| Compound | Space group | System | Functional | Remark | Result |
|---|---|---|---|---|---|
| bare Cu(111) surface | - | band of the rock of CH2 bonded to C and S (mixed with the rock of CH3 bonded to C; one mode per cell) at the reacting site after the step EtSH → SEt* + H* (EtSH dissociates at a bond to H), computational cell 0.9 nm² in area | r2SCAN+rVV10 | the product may have lower forms | share of the named motion in the band 65 % |
| CH3CHCH* -> CH3CCH* + H* on γ-TiAl(110) with Al termination | - | - | rev-vdW-DF2 | this method missed its lab check; the saddle is mainly another motion than the bond's breaking | activation barrier from the adsorbed reactant 0.52 eV |
| amorphous indium-zinc oxide (1:3 In:Zn) | - | O atom (neighbours Zn at 1.88 Å (which has 3 O), Zn at 1.95 Å (4 O), Zn at 1.99 Å (4 O), Zn at 2.00 Å (4 O); 3.8 Å from the defect) at an O vacancy holding one H (charge -1; as H on metal; the missing O was bonded to 3 In and 1 Zn; nearest metals In at 1.7 Å, Zn at 2.0 Å, Zn at 2.2 Å, Zn at 2.7 Å and Zn at 3.0 Å) | HSE06 ΔSCF on r2SCAN geometries | not checked against measurements; a learned potential made the glass; it may ionize in a larger cell; metals trap two of the electrons, and in HSE06 such forms are almost never as stable as charge +1; without the cell's charged background, about 0.2 eV higher per unit of positive charge | core-level O 1s binding-energy shift (relative to its element's mean in the defect-free film) 0.77 eV |
| gas-phase dissociative ionization e⁻ + InCl2(OPh) → InCl(OPh)⁺ (rearranged) + Cl + 2 e⁻ | - | - | r2SCAN-D4//ωB97X-D3(BJ) | not checked against measurements | thermochemical threshold energy at 0 K 11.11 eV |
| gaseous HfHCl2 | - | name: dichlorohydridohafnium | ωB97M-V//ωB97X-D3(BJ) | - | Hf 5d share of the extra electron's orbital in the relaxed anion 57 %; Hf 6s share of the extra electron's orbital in the relaxed anion 35 %; share of the extra electron's orbital in the relaxed anion that lies outside the free atoms' occupied shells 6 %; root-mean-square radius of the extra electron's orbital in the relaxed anion 2.0 Å |
| COOH* → CO* + OH* on Si-terminated RhSi(011) (MnP type, lattice parameters b < a < c) | - | - | optB88-vdW//rev-vdW-DF2 | not checked against measurements | reaction energy (each species adsorbed separately) -0.98 eV |
| an O vacancy with added 2 F near the interface of amorphous SiO2 on amorphous InGaZnO4 | - | 3.3 Å into the amorphous InGaZnO4 from interface 1 | HSE06 hybrid DFT | one site in one model; shallow levels aren't counted | stable charge across the gap of amorphous InGaZnO4 0.00 e |
| gas-phase dissociation HfH(vinyl)3⁻ (rearranged) → HfH(vinyl)2⁻ (rearranged) + C2H3 | - | - | ωB97M-V//ωB97X-D3(BJ) | not checked against measurements | dissociation energy at 0 K 3.41 eV |
| Ge | - | Zn interstitial, charge state 0, defect concentration 1×10²⁰ cm⁻³, T = 300 K, within the RTA | HSE06 (partly with r2SCAN force constants) + T-matrix and Boltzmann transport | the same calculation in r2SCAN missed its lab check; from a small supercell, whose images affect the defect strongly | phonon frequency (below which 50% of the heat is carried) 0.97 THz; phonon mean free path (below which 50% of the heat is carried) 1100 nm |
| monoclinic HfO2 | P21/c | interstitial W, charge +3, spin 1/2, about C1 symmetry, nucleus: O with 1 W at 2.08 Å and 3 Hf at 2.10 to 2.29 Å, 2.08 Å from the atom with the most spin | HSE06 hybrid DFT | - | principal ¹⁷O hyperfine value (smallest in size) -0.13 MHz; principal ¹⁷O hyperfine value (middle in size) 2.22 MHz; principal ¹⁷O hyperfine value (largest in size) -12.9 MHz; core-polarization part of the isotropic ¹⁷O hyperfine coupling 2.23 MHz |
| gaseous SiMe2Cl | - | name: chlorodimethylsilicon | ωB97X-D3(BJ) | - | Si-C distance (center to ligand) 1.872 Å; Si-Cl distance 2.073 Å; C-Si-C angle 112 degrees; C-Si-Cl angle 108 degrees |
| Si(100)-(2×1):H, one H per surface dimer atom | - | reaction Si-H* + InMe3 → Si-InMe2* + CH4 (ligand exchange on a hydrogen-ended surface), slab model with a 1.18 nm² lateral cell | ωB97M-V//r2SCAN+rVV10 with a CCSD(T) cluster correction | not checked against measurements | activation barrier (from the adsorbed state) 1.32 eV; transition-state energy (relative to the separated reactants) 0.78 eV; reverse barrier (from the adsorbed products) 2.20 eV; overall barrier (largest rise from any state to a later one, desorption included) 1.32 eV |